First-principles data

La3FeO6 (Cmc21)
functional: DFT (r2SCAN)
remark: without scattering by spins
lattice thermal conductivity κa at 300 K from r2SCAN BTE calculations: 2.93 W/mK
lattice thermal conductivity along the b axis at 300 K (BTE, r2SCAN): 2.47 W/mK
lattice contribution to the c-axis thermal conductivity at 300 K from Boltzmann transport theory at the r2SCAN level: 3.98 W/mK
Tr(κL)/3 of the isotopically pure material at 300 K (BTE, r2SCAN functional): 3.13 W/mK
r2SCAN Boltzmann-transport lattice thermal conductivity κl along the best-conducting direction at 300 K: 3.98 W/mK

ordered CdTe₀.₅S₀.₅ (R3m)
functional: r²SCAN+rVV10
lattice thermal conductivity κa at 300 K from r2SCAN BTE calculations: 3.71 W/mK
lattice thermal conductivity along the b axis at 300 K (BTE, r2SCAN): 3.71 W/mK
lattice contribution to the c-axis thermal conductivity at 300 K from Boltzmann transport theory at the r2SCAN level: 3.22 W/mK
phonon mean free path at 50% cumulative lattice thermal conductivity at 300 K (BTE, r2SCAN): 57.2 nm
Tr(κL)/3 of the isotopically pure material at 300 K (BTE, r2SCAN functional): 3.59 W/mK
proportion of heat-carrying phonon scattering due to four-phonon interactions in an r2SCAN BTE calculation at 300 K: 34.0 %

CdCu₂SiS₄ (Pmn2₁)
functional: r²SCAN+rVV10
lattice thermal conductivity κa at 300 K from r2SCAN BTE calculations: 4.24 W/mK
lattice thermal conductivity along the b axis at 300 K (BTE, r2SCAN): 3.24 W/mK
lattice contribution to the c-axis thermal conductivity at 300 K from Boltzmann transport theory at the r2SCAN level: 4.24 W/mK
phonon mean free path at 50% cumulative lattice thermal conductivity at 300 K (BTE, r2SCAN): 130.4 nm
Tr(κL)/3 of the isotopically pure material at 300 K (BTE, r2SCAN functional): 3.95 W/mK
proportion of heat-carrying phonon scattering due to four-phonon interactions in an r2SCAN BTE calculation at 300 K: 15.4 %

GaMg₂CuS₄ (I-42m)
functional: DFT (r2SCAN)
lattice thermal conductivity κa at 300 K from r2SCAN BTE calculations: 6.79 W/mK
lattice thermal conductivity along the b axis at 300 K (BTE, r2SCAN): 6.79 W/mK
lattice contribution to the c-axis thermal conductivity at 300 K from Boltzmann transport theory at the r2SCAN level: 5.86 W/mK
phonon mean free path at 50% cumulative lattice thermal conductivity at 300 K (BTE, r2SCAN): 105.3 nm
Tr(κL)/3 of the isotopically pure material at 300 K (BTE, r2SCAN functional): 6.55 W/mK
Γ_4ph/Γ_total of heat-carrying phonons (r2SCAN, 300 K): 13.5 %